Compound; Space group; System; Theory; Result
FeGa4; Im-3m; double counting: fixed, kelvin: 600; r2SCAN+DMFT at 600 K with a fixed double counting, paramagnetic; "DMFT spectral gap in the paramagnetic state 0.0 eV; DMFT quasiparticle mass enhancement m*/mb 1.23"
VCo4Ga3; I4/mmm; double counting: fixed, kelvin: 600; r2SCAN+DMFT at 600 K with a fixed double counting, paramagnetic; DMFT spectral gap in the paramagnetic state 0.0 eV
CrIrO4; I41md; double counting: following, kelvin: 600; r2SCAN+DMFT at 600 K, paramagnetic; "DMFT spectral gap in the paramagnetic state 0.0 eV; largest long-lived local moment along one axis in paramagnetic DMFT 2.74 μ_B; largest instantaneous local magnetic moment along one axis from DMFT 2.96 μ_B"